Simulation summary

With r2SCAN meta-GGA, we obtain for IrP<sub>3</sub> (iridium triphosphide) (#204) (same cell size and shape as IrAs<sub>3</sub>) an average distance from each atom to its closest neighbor of 2.406 Å and a mean distance d<sub>avg</sub> of the 4 nearest atoms from the P site of 2.464 Å.
Calculations on HfPtS4 (P2/m) with PET-MAD-S 1.6+D3(BJ) (machine-learned potential) yield a modulus of rigidity (Hill average) of 24.31 GPa, a VRH Young's modulus of 60.47 GPa and a Poisson's ratio (Hill) of 0.244.
With rev-vdW-DF2, we obtain for Sn<sub>2</sub>AsF (#31) a formation energy per atom of -0.8 eV atom⁻¹.
With rev-vdW-DF2, we obtain for MgZnSc<sub>4</sub>O<sub>8</sub> (#216) (-1.2% strain applied along the [001] axis) a m<sub>e</sub>* of 0.56 mₑ.
With revTPSS, we obtain for Chevrel phase Mo<sub>6</sub>CaS<sub>8</sub> (remark: doubtful) a DOS within ~0.4 eV of E<sub>F</sub> of 0.449 states/eV per atom.
With DFT (PBE), we obtain for Pb<sub>2</sub>HfZrO<sub>6</sub> (#123) (same cell size and shape as Pb<sub>2</sub>HfTiO<sub>6</sub>) a hole effective mass (harmonic mean over directions) of 0.406 mₑ.
Experiment gives Nb3Si (Pm-3n) a band gap of 0 eV (A15, a metal, no gap). Calculations on A15 Nb<sub>3</sub>Si (#223) with DFT (PBE) yield a calculated bandgap of 0.0 eV.
Calculations on ZrGe<sub>2</sub>SiO<sub>8</sub> (#35) with DFT-LDA yield an incompressibility of 252 GPa.
When CrBr2 (monoclinic, C2/m) is measured, the formation enthalpy is -72.2 kcal/mol, or -1.04 eV/atom (298 K). Calculations on CrBr<sub>2</sub> (chromium(II) bromide) (#164) with DFT-LDA (remark: doubtful: it includes the strain energy of another functional's geometry) yield a formation energy per atom of -0.7 eV atom⁻¹.
Calculations on Na<sub>5</sub>LiS<sub>6</sub> (#38) with DFT (PBEsol) yield a unit-cell edge length a of 5.209 Å, a length of lattice vector b of 12.95 Å, a c-axis length of 7.505 Å, a crystal density of 2.062 g/cc and an average distance from each atom to its closest neighbor of 2.480 Å.
With AM05, we obtain for filled skutterudite LaOs<sub>4</sub>As<sub>12</sub> a DOS within ~0.4 eV of E<sub>F</sub> of 0.304 states/eV per atom.
Calculations on TaMn<sub>2</sub> (#194) ((10-10) plane strained biaxially by -1%) with MACE-MPA-0 (machine-learned potential) yield an energy difference ΔE with respect to the unstrained lattice of 2.206 meV atom⁻¹ and a mean biaxial stress (tension positive) of -2.756 GPa.